crystal & space group & system & observed & functional & result \\
\hline
monoclinic Y2C3Sb & C2/m, #12 & - & - & r2SCAN+rVV10 & density 5.14 g/cm³; formation energy with respect to competing phases 264 meV per atom; crystal binding energy relative to isolated atoms 6.19 eV atom⁻¹; D(EF) 0.21 per eV per atom \\
VSn4 & Cmmm & - & - & r2SCAN & density 7.04 g/cm³; crystal binding energy relative to isolated atoms 3.57 eV atom⁻¹; D(EF) 0.10 per eV per atom \\
TaNiB & Pnma & - & - & PBEsol & density 12.92 g/cm³; formation energy with respect to competing phases -29 meV per atom; D(EF) 0.09 per eV per atom \\
hexagonal TbInSb2 & P6_3/mmc, #194 & - & - & r2SCAN+rVV10 & density 7.26 g/cm³; formation energy with respect to competing phases 273 meV per atom; D(EF) 0.43 per eV per atom \\
tetragonal RaMn2N2 & I4/mmm, #139 & - & - & r2SCAN & density 7.91 g/cm³; formation energy with respect to competing phases 22 meV per atom; crystal binding energy relative to isolated atoms 4.08 eV atom⁻¹ \\
monoclinic VCrGe2 & P2_1/c, #14 & spin polarization neglected & - & r2SCAN & density 7.14 g/cm³; crystal binding energy relative to isolated atoms 4.05 eV atom⁻¹; D(EF) 0.574 per eV per atom \\
BeCN2 & Cc & - & - & r2SCAN & density 2.77 g/cm³; formation energy with respect to competing phases 53 meV per atom; crystal binding energy relative to isolated atoms 5.79 eV atom⁻¹ \\
rhombohedral InSiS & R3m, #160 & - & - & r2SCAN+rVV10 & density 3.86 g/cm³; formation energy with respect to competing phases 102 meV per atom; crystal binding energy relative to isolated atoms 3.88 eV atom⁻¹ \\
triclinic AuSbF2 & P-1, #2 & - & - & r2SCAN+rVV10 & density 8.49 g/cm³; formation energy with respect to competing phases 43 meV per atom; crystal binding energy relative to isolated atoms 3.73 eV atom⁻¹; D(EF) 0.11 per eV per atom \\
cubic ReN & Pm-3m, #221 & - & - & r2SCAN & density 15.14 g/cm³; crystal binding energy relative to isolated atoms 6.21 eV atom⁻¹; D(EF) 0.51 per eV per atom \\
orthorhombic Ni2InGaO5 & Pbam, #55 & - & - & r2SCAN+U & density 7.00 g/cm³; formation energy with respect to competing phases 89 meV per atom \\
hexagonal AlHf2O3 & P6_3/mmc, #194 & - & - & r2SCAN & density 9.36 g/cm³; formation energy with respect to competing phases 278 meV per atom; crystal binding energy relative to isolated atoms 6.84 eV atom⁻¹; D(EF) 0.44 per eV per atom \\
monoclinic BiAuO(SO4) & P2_1/c, #14 & - & - & r2SCAN+rVV10 & density 7.37 g/cm³; formation energy with respect to competing phases 129 meV per atom; crystal binding energy relative to isolated atoms 4.10 eV atom⁻¹ \\
LaIBr2 & P21/m & - & - & r2SCAN+rVV10 & density 5.31 g/cm³; crystal binding energy relative to isolated atoms 4.29 eV atom⁻¹ \\
Sc2MgGeP4 & P21 & - & - & r2SCAN+rVV10 & density 3.13 g/cm³; formation energy with respect to competing phases 243 meV per atom; crystal binding energy relative to isolated atoms 4.37 eV atom⁻¹ \\
ZnF2 & Pbcn & - & ZnF2 (phase not stated): density = 4.95 g/cm³ (tetragonal) & r2SCAN+U & density 5.05 g/cm³ \\
Sc3InSe6 & Pna21 & - & - & r2SCAN+rVV10 & density 4.88 g/cm³; formation energy with respect to competing phases 77 meV per atom; crystal binding energy relative to isolated atoms 4.72 eV atom⁻¹ \\
triclinic LaCu2InO5 & P1, #1 & - & - & r2SCAN & density 6.29 g/cm³; formation energy with respect to competing phases 51 meV per atom; crystal binding energy relative to isolated atoms 4.99 eV atom⁻¹ \\
Sb4As2Te3 & R-3m & - & - & r2SCAN+D4 & density 6.24 g/cm³; D(EF) 0.078 per eV per atom \\
Sn2NbSiS6 & P1 & - & - & r2SCAN+rVV10 & density 3.92 g/cm³; formation energy with respect to competing phases 121 meV per atom; crystal binding energy relative to isolated atoms 4.40 eV atom⁻¹ \\
trigonal Mg3Rh2H12 & P-3, #147 & - & - & r2SCAN & density 3.39 g/cm³; formation energy with respect to competing phases 41 meV per atom; crystal binding energy relative to isolated atoms 2.88 eV atom⁻¹ \\
Ti5CrIn2 & I4/mcm & - & - & r2SCAN & density 6.01 g/cm³; formation energy with respect to competing phases 99 meV per atom; crystal binding energy relative to isolated atoms 4.05 eV atom⁻¹; D(EF) 0.76 per eV per atom \\
triclinic Sc2NbO5 & P1, #1 & - & - & r2SCAN & density 4.51 g/cm³; formation energy with respect to competing phases 82 meV per atom; crystal binding energy relative to isolated atoms 6.99 eV atom⁻¹ \\
La2NbAg & P-1 & - & - & r2SCAN & density 7.05 g/cm³; formation energy with respect to competing phases 58 meV per atom; crystal binding energy relative to isolated atoms 4.37 eV atom⁻¹; D(EF) 1.01 per eV per atom \\
orthorhombic Cu2NiIn & Pmmn, #59 & - & - & r2SCAN & density 9.37 g/cm³; formation energy with respect to competing phases 81 meV per atom; crystal binding energy relative to isolated atoms 3.74 eV atom⁻¹; D(EF) 0.36 per eV per atom \\
monoclinic Ga3AlO3 & C2/m, #12 & - & - & r2SCAN & density 5.45 g/cm³; formation energy with respect to competing phases 70 meV per atom; crystal binding energy relative to isolated atoms 4.82 eV atom⁻¹; D(EF) 0.11 per eV per atom \\
LaAg5In2 & C2/m & - & - & r2SCAN & density 8.84 g/cm³; formation energy with respect to competing phases 19 meV per atom; crystal binding energy relative to isolated atoms 3.12 eV atom⁻¹; D(EF) 0.44 per eV per atom \\
hexagonal FeNi4Sn4 & P6_3/mmc, #194 & - & - & r2SCAN & density 8.74 g/cm³; formation energy with respect to competing phases 68 meV per atom; crystal binding energy relative to isolated atoms 4.12 eV atom⁻¹; D(EF) 0.39 per eV per atom \\
hexagonal ZrNbMoMn3 & P6_3mc, #186 & - & - & r2SCAN & density 7.77 g/cm³; formation energy with respect to competing phases 67 meV per atom; crystal binding energy relative to isolated atoms 4.64 eV atom⁻¹; D(EF) 0.86 per eV per atom \\
orthorhombic Ni2MnO4 & Imma, #74 & - & - & r2SCAN+U & density 5.77 g/cm³; formation energy with respect to competing phases 156 meV per atom; D(EF) 0.14 per eV per atom \\
PtHfTeSe6 & P1 & - & - & r2SCAN+rVV10 & density 6.68 g/cm³; formation energy with respect to competing phases 35 meV per atom; crystal binding energy relative to isolated atoms 4.14 eV atom⁻¹ \\
Y2ZnAs2Se & Pnma & - & - & r2SCAN+rVV10 & density 5.83 g/cm³; formation energy with respect to competing phases 121 meV per atom; crystal binding energy relative to isolated atoms 4.57 eV atom⁻¹ \\